First-principles data

[r2SCAN+rVV10] rhombohedral Mg₂WTe₂Cl₄ (space group R3m): density = 4.95 g/cm³, energy above competing phases = 18 meV/atom, cohesive energy = 3.96 eV/atom
[r²SCAN] cubic Rb₂CaFe(CN)₆ (space group Fm3̄m): density = 2.19 g/cm³, energy above competing phases = 41 meV/atom, cohesive energy = 5.58 eV/atom
[r2SCAN+rVV10] orthorhombic Cs₂ZnBrF₃ (space group Pnma): density = 4.42 g/cm³, energy above competing phases = 75 meV/atom, cohesive energy = 3.60 eV/atom
[r2SCAN+U+rVV10] trigonal NaMnRuBr₆ (space group P312): density = 4.51 g/cm³, energy above competing phases = 42 meV/atom
[GGA-PBE] MgAu2Ga (space group Fm-3m): density = 11.45 g/cm³, energy above competing phases = 45 meV/atom, cohesive energy = 2.94 eV/atom, states at Fermi level = 0.30 per eV per atom
[r2SCAN+rVV10] KSnBi (space group P63mc): density = 5.37 g/cm³, energy above competing phases = -6 meV/atom, cohesive energy = 2.64 eV/atom, states at Fermi level = 0.00 per eV per atom
[r2SCAN+U] orthorhombic FePt₃O₆ (space group Cmmm): density = 10.85 g/cm³
[r²SCAN] orthorhombic Sr₂GdPd₄As₄ (space group Pmmm): density = 7.63 g/cm³, energy above competing phases = 32 meV/atom, cohesive energy = 4.23 eV/atom, states at Fermi level = 0.26 per eV per atom
[r²SCAN] tetragonal ScCuAuSi₂ (space group I4̄m2), no spin: density = 7.52 g/cm³, cohesive energy = 4.61 eV/atom, states at Fermi level = 0.21 per eV per atom
[r2SCAN+U] orthorhombic RbTiF₅ (space group Imma): density = 3.29 g/cm³, energy above competing phases = 7 meV/atom
[GGA-PBEsol] hexagonal FeTa₄S₈ (space group P6₃/mmc): density = 8.10 g/cm³, states at Fermi level = 0.22 per eV per atom
[GGA-PBE] NaOCN (space group Pnma): density = 1.85 g/cm³, energy above competing phases = 18 meV/atom, cohesive energy = 5.28 eV/atom
[GGA-PBE] orthorhombic Mg₅Ni₃Sb (space group C222): density = 4.28 g/cm³, energy above competing phases = 54 meV/atom, cohesive energy = 2.91 eV/atom, states at Fermi level = 0.53 per eV per atom
[r²SCAN] Zr2NiPd (space group Amm2): density = 8.08 g/cm³, energy above competing phases = 28 meV/atom, cohesive energy = 5.57 eV/atom, states at Fermi level = 0.53 per eV per atom
[r²SCAN] tetragonal SrPd₂Ge₂ (space group I4/mmm): density = 7.44 g/cm³, energy above competing phases = -30 meV/atom, cohesive energy = 4.28 eV/atom, states at Fermi level = 0.53 per eV per atom
[r2SCAN+D4] claudetite II (As₂O₃): density = 4.02 g/cm³, energy above competing phases = 10 meV/atom [expt.: density = 4.02 g/cm³ (monoclinic (claudetite II))]
[r2SCAN+rVV10] trigonal Ba₃P₂S₈ (space group P3̄m1): density = 3.68 g/cm³, energy above competing phases = -41 meV/atom, cohesive energy = 4.46 eV/atom
[GGA-PBE] Na2MgO2 (space group P-3m1): density = 2.24 g/cm³, energy above competing phases = 204 meV/atom, cohesive energy = 3.57 eV/atom, states at Fermi level = 0.03 per eV per atom
[r²SCAN] tetragonal K₂Na₂Zn₃F₁₀ (space group I4/mmm): density = 3.78 g/cm³, energy above competing phases = 29 meV/atom, cohesive energy = 3.80 eV/atom
[r²SCAN] monoclinic LaBiCu₂S₄ (space group P2₁): density = 6.01 g/cm³, cohesive energy = 4.23 eV/atom
[r2SCAN+rVV10] NaLuHf2O6 (space group R3): density = 8.38 g/cm³, cohesive energy = 7.17 eV/atom
[r²SCAN] trigonal Mn₃CoNi₂Sb₃ (space group P3m1): density = 7.73 g/cm³, energy above competing phases = 18 meV/atom, cohesive energy = 3.78 eV/atom, states at Fermi level = 0.43 per eV per atom
[r2SCAN+rVV10] tetragonal Cu₂AlBS₄ (space group I4̄): density = 3.80 g/cm³, energy above competing phases = 12 meV/atom, cohesive energy = 4.53 eV/atom
[r²SCAN] cubic Ru₂FeGa (space group Fm3̄m): density = 10.32 g/cm³, energy above competing phases = -43 meV/atom, cohesive energy = 5.25 eV/atom, states at Fermi level = 0.65 per eV per atom
[r2SCAN+rVV10] monoclinic FeMoCl₆ (space group Cc): density = 3.26 g/cm³, energy above competing phases = -16 meV/atom, cohesive energy = 3.57 eV/atom
[r2SCAN+U] rhombohedral CuCoF₃ (space group R3̄c): density = 5.18 g/cm³, energy above competing phases = 177 meV/atom
[r2SCAN+rVV10] tetragonal KTaCl₆ (space group P4/n): density = 3.13 g/cm³, energy above competing phases = 14 meV/atom, cohesive energy = 3.99 eV/atom
[r2SCAN+U] Co3FeO4 (space group P21): density = 5.11 g/cm³
[r²SCAN] hexagonal BaAgSn (space group P6̄m2): density = 6.51 g/cm³, energy above competing phases = 23 meV/atom, cohesive energy = 3.26 eV/atom, states at Fermi level = 0.23 per eV per atom
[r²SCAN] trigonal Cs₂UTiSe₆ (space group P3̄m1): density = 5.11 g/cm³, energy above competing phases = 41 meV/atom, cohesive energy = 4.04 eV/atom, states at Fermi level = 0.32 per eV per atom
[r²SCAN] cubic BaCeO₃: density = 6.16 g/cm³, energy above competing phases = 48 meV/atom, cohesive energy = 6.29 eV/atom [expt.: BaCeO3 (perovskite type, Pnma): density = 6.355 g/cm³ (X-ray cell volume)]
[r2SCAN+rVV10] KFe3CuAs4 (space group P2): density = 4.61 g/cm³, energy above competing phases = 124 meV/atom, cohesive energy = 3.69 eV/atom, states at Fermi level = 0.46 per eV per atom